Computed values

Task: estimate the RPBE + defect scattering theory result for an additional atom of silicon in nickel monosilicide (NiSi) [Pnma] (on a Ni site, having kicked out the Ni atom) (remark: not checked against measurements; less reliable, as a host atom has left its site).
Answer: residual resistivity in the dilute limit (averaged over directions) 28.7 μΩ cm per at.%

Q: What does PBEsol + defect scattering theory give for the complex formed by N in an interstitial position and an Al vacancy in Al5W [P6_322] (Al(6g) vacancy) (remark: not checked against measurements; only the initial slope, as a whole at.% may add far less; may not be converged with the cell's size; probably only metastable against splitting into two defects)?
A: The residual resistivity in the dilute limit (averaged over directions) is 30.1 μΩ cm per at.%.

Q: What does RPBE + defect scattering theory give for the rearranged defect originating from C_Pt in platinum silicide (PtSi) [Pnma] (remark: not checked against measurements; the crystal distorts easily, so it may depend on the cell; a host atom left its site as it relaxed)?
A: The residual resistivity in the dilute limit (averaged over directions) is 44.3 μΩ cm per at.%.

Task: estimate the r²SCAN + defect scattering theory result for the complex formed by O in an interstitial position and a Zr vacancy in dizirconium silicide (Zr2Si) [I4/mcm] (remark: not checked against measurements).
Answer: residual resistivity in the dilute limit (averaged over directions) 75.7 μΩ cm per at.%, residual resistivity in the dilute limit (along a) 98.0 μΩ cm per at.% and residual resistivity in the dilute limit (along c) 31.1 μΩ cm per at.%

Q: What does PBEsol + defect scattering theory give for an additional atom of lutetium in Al2Lu [Fd-3m] (on an Al site, having kicked out the Al atom) (remark: not checked against measurements; less reliable, as a host atom has left its site)?
A: The residual resistivity in the dilute limit is 52.8 μΩ cm per at.%.

Task: estimate the PBEsol + defect scattering theory result for an additional atom of sulfur in cobalt disilicide (CoSi2) [Fm-3m] (on a Co site, having kicked out the Co atom) (remark: not checked against measurements; less reliable, as a host atom has left its site; probably only metastable against splitting into two defects).
Answer: residual resistivity in the dilute limit 21.1 μΩ cm per at.%

Q: What does LAK + defect scattering theory give for the complex formed by O in an interstitial position and a Hf vacancy in dihafnium silicide (Hf2Si) [I4/mcm] (remark: not checked against measurements)?
A: The residual resistivity in the dilute limit (averaged over directions) is 102 μΩ cm per at.%.

Q: What does RPBE + defect scattering theory give for an added Al atom in CuAl [C2/m] (having taken the site of one Cu, which it pushed off, cell with β = 125°) (remark: not checked against measurements; less reliable, as a host atom has left its site)?
A: The residual resistivity in the dilute limit (averaged over directions) is 6.57 μΩ cm per at.%.

Q: What does RPBE + defect scattering theory give for the complex formed by C in an interstitial position and an Al vacancy in zirconium trialuminide (Al3Zr) [I4/mmm] (vacancy on the 4e Al site, in a hole beside the vacant site, D023 structure) (remark: not checked against measurements)?
A: The residual resistivity in the dilute limit (averaged over directions) is 23.4 μΩ cm per at.%.